With DFT-LDA, we obtain for a sheet of BiTaSe4 (Cm) (2 layers) a DOS within ~0.2 eV of EF of 0.281 states/eV per atom.
With DFT-LDA, we obtain for Ti2MoAl (Fm-3m) a DOS within ~0.2 eV of EF of 0.696 states/eV per atom and an average Fermi velocity of 3.177 10⁵ m/s.
With GGA-PBE, we obtain for PtTiSi₂(100) (Pmn2₁, #31) (t_film = 5.3 Å) a DOS within ~0.2 eV of EF of 0.903 states/eV per atom.
With rev-vdW-DF2, we obtain for θ-TaN(112̄0) (P6̄m2, #187) (t_film = 7.3 Å) a DOS within ~0.2 eV of EF of 0.534 states/eV per atom.
With WC, we obtain for ScLi (P4/mmm, #123) a DOS within ~0.2 eV of EF of 1.161 states/eV per atom and an average Fermi velocity of 2.844 10⁵ m/s.
Calculations on AgAu₄ (Immm, #71) with GGA-PBEsol yield a DOS within ~0.2 eV of EF of 0.263 states/eV per atom.
With PBE+SOC, we obtain for Rh(111) (Fm3̄m, #225) (t_film = 4.4 Å) a DOS within ~0.2 eV of EF of 1.830 states/eV per atom.
Calculations on ZrN(101̄0) (P6₃/mmc, #194) (t_film = 8.2 Å) with GGA-PBEsol yield a DOS within ~0.2 eV of EF of 0.384 states/eV per atom.